First-principles data

HSE06 run on Sn4TeSe7 (#160) finished: theoretical smallest direct gap = 0.55 eV, theoretical SOC-corrected band gap = 0.38 eV
r²SCANh run on Ba4As2Se (#122) finished: theoretical smallest direct gap = 1.99 eV, theoretical SOC-corrected band gap = 1.91 eV, theoretical density = 5.21 g cm⁻³, E_compound − E_competing phases = -32 meV per atom
HSE06 run on Sr2BiSbO6 (#14) finished: theoretical smallest direct gap = 3.98 eV, theoretical SOC-corrected band gap = 2.80 eV
HSE06 run on HfH2TeO6 (#1) finished: theoretical smallest direct gap = 4.76 eV
HSE06 run on MgZn6O7 (R3) finished: theoretical smallest direct gap = 2.74 eV, theoretical density = 5.26 g cm⁻³, E_compound − E_competing phases = 24 meV per atom
HSE06 run on MnTiO4 (#65) finished: theoretical smallest direct gap = 1.74 eV
r²SCAN+rVV10 run on CsSeS (#15) finished: theoretical smallest direct gap = 0.83 eV
HSE06 run on CsInSn3Se2S6 (#164) finished: theoretical smallest direct gap = 2.07 eV